Computed values

Crystal & Space group & Functional & Result \\
\hline
ordered MnSb$_{0.5}$As$_{0.5}$ & #187 & r2SCAN & interband ε2 (3 eV) 10; interband ε2 (5 eV) 8.1 \\
V$_{2}$CS & #166 & r2SCAN & interband ε2 (3 eV) 11; interband ε2 (5 eV) 13 \\
SrNi4As2 & R-3m & r2SCAN & interband ε2 (0.5 eV) 45; interband ε2 (0.75 eV) 33; interband ε2 (1 eV) 32; interband ε2 (1.25 eV) 21; interband ε2 (1.5 eV) 17; interband ε2 (2 eV) 13 \\
CaYIn & P63/mmc & r2SCAN & interband ε2 (3 eV) 10; interband ε2 (5 eV) 5.8 \\
PdHf$_{3}$N & #63 & r2SCAN & interband ε2 (0.5 eV) 44; interband ε2 (0.75 eV) 36; interband ε2 (1 eV) 28; interband ε2 (1.25 eV) 30; interband ε2 (1.5 eV) 24; interband ε2 (2 eV) 19 \\
Sr2Au15Sb2 & R-3m & r2SCAN & interband ε2 (0.5 eV) 101; interband ε2 (0.75 eV) 59; interband ε2 (1 eV) 46; interband ε2 (1.25 eV) 31; interband ε2 (1.5 eV) 24; interband ε2 (2 eV) 15 \\
Pt$_{2}$Mg & #141 & r2SCAN & interband ε2 (3 eV) 13; interband ε2 (5 eV) 5.8 \\
Fe2CoSi & Immm & r2SCAN & interband ε2 (3 eV) 15; interband ε2 (5 eV) 7.5 \\